Calculated properties

With r2SCAN, we obtain for CdZn3S3Se [R3m, #160] an electron effective mass m* of 0.17 m_e.

Calculations on VRuAu2 [P4/mmm] with r2SCAN (remark: doubtful) yield a net spin moment of 0.27 μ_B/atom.

Calculations on CaMg2As2 [P-3m1] with PET-MAD-S 1.6 (machine-learned potential) yield a ΔEf of -1.14 eV/atom.

With LAK, we obtain for silver aluminium telluride [P-4m2, #115] a ΔEf of -0.40 eV/atom.